Calculated properties

Within rev-vdW-DF2, CrAlO2Cl2 in #25 (uniaxially strained by +1.5% along [010]) (remark: doubtful) is found to have a conduction-band effective mass of 1.33 m0.

Within SevenNet-0 (machine-learned potential), KLaCd2O4 in #123 (uniaxially strained by +1% along [100]) is found to have an E_strain of 0.480 meV atom⁻¹ and an applied uniaxial stress (σ > 0 for tension) of 0.910 GPa.

Within PET-MAD-S 1.6 (machine-learned potential), Li7TaO6 in #146 (uniaxially strained by +4.5% along [0001]) is found to have an E_strain of 8.307 meV atom⁻¹ and an applied uniaxial stress (σ > 0 for tension) of 6.304 GPa.

Within r²SCAN, GeCdZn4O6 in Cm (remark: doubtful: it includes the strain energy of another functional's geometry) is found to have a formation enthalpy of -1.37 eV per atom.

ReMoO6 in P4/mmm was studied in GGA-PBE, where its crystallographic density Dx equals 5.699 g cm⁻³, its mean distance to the closest neighbouring atom equals 1.892 Å, its a equals 5.383 Å, its cell length c equals 3.802 Å and its mean distance between the rhenium site and the 6 closest atoms equals 1.891 Å.

Within GGA-PBE, SrCeO3 in #156 ((0001) plane strained biaxially by -4.5%, remaining dimensions unchanged) is found to have a static k value of 18.9.

L12 PdAu3 (uniaxially strained by -3% along [001]) was studied in PBE+SOC (remark: doubtful), where its mean density of states in a window of roughly ±0.2 eV centred on EF equals 0.338 states/eV per atom.

Within HSE06@PBE, Ca2BiTaO6 in #87 (under 2 GPa pressure) is found to have a calculated lowest direct band-gap energy E_dir of 3.574 eV.

Within GW (G0W0 from PBE), ScAlO3 in #161 is found to have a calculated lowest direct band-gap energy E_dir of 7.472 eV.

HfZrNbN3 in #156 was studied in PET-MAD-S 1.6 (machine-learned potential), where its formation enthalpy equals -1.70 eV per atom.

Within GGA-PBE, MgZrO3 in #140 is found to have a calculated lowest direct band-gap energy E_dir of 2.051 eV.

Within mBJ, Ge3Si3N8 in #6 ((001) plane strained biaxially by -3%, remaining dimensions unchanged) (remark: doubtful) is found to have a harmonic average of the effective mass of holes over crystal directions of 6.088 m0.